According to PBEsol, Pt substituting for Ir in A15 Ti3Ir in Pm-3n (1 in 8) has a ΔE_sub of -0.4 eV. According to PET-OMat-S (machine-learned potential), Ga substituting for Cd in CdO in F-43m (1 in 16) has a ΔE_sub of -2.1 eV. According to WC, W substituting for Hf (site 5 of 5) in Hf7TiC4N4 in Pmm2 (1 in 14) (remark: doubtful: it includes the strain energy of another functional's geometry) has a ΔE_sub of 3.5 eV. According to r2SCAN, Sn_Sb in rhombohedral Al₂AsSb in R3m, rhombohedral (1 in every 7 substituted) has a ΔE_sub of 1.4 eV. At the PET-OMat-S+D3(BJ) (machine-learned potential) level, Co_Al in tetragonal Ag₂AlGaTe₄ in I4̄, tetragonal (1 in every 4 substituted) shows a ΔE_sub of 1.7 eV. According to PET-OMat-S (machine-learned potential), Sn_Ti (site 3 of 3) in triclinic Hf₂Ti₅N₇ in P1̄, triclinic (1 in every 10 substituted) has a ΔE_sub of 6.4 eV. According to PBE+D3(BJ), Bi substituting for Sn in WSnSe4 in P-6m2 (1 in 4) has a ΔE_sub of 0.5 eV. According to PBEsol, Cs substituting for K in KNaMg2F6 in P4/mmm (1 in 4) has a ΔE_sub of 0.5 eV. At the PET-MAD-S 1.6 (machine-learned potential) level, Sn substituting for In (site 2 of 2) in In2GaAlN4 in I-4 (1 in 8) shows a ΔE_sub of 0.1 eV. According to r2SCAN, Mo_Ta (6-fold site) in trigonal Ti₃Ta₃Al₂C₄ in P3̄m1, trigonal (1 in every 12 substituted) has a ΔE_sub of 1.3 eV. According to LDA, Hg_Al in hexagonal Ti₄AlGeC₂ in P6̄m2, hexagonal (at a (0001) biaxial strain of -1.2% (ordered structure's axes), site fraction 1/4) (remark: doubtful: it includes the strain energy of another functional's geometry) has a ΔE_sub of 0.3 eV. According to PBE+D3(BJ), As_Se (site 3 of 7) in trigonal Mo₄SSe₇ in P3m1, trigonal (1 in every 21 substituted) has a ΔE_sub of 1.4 eV.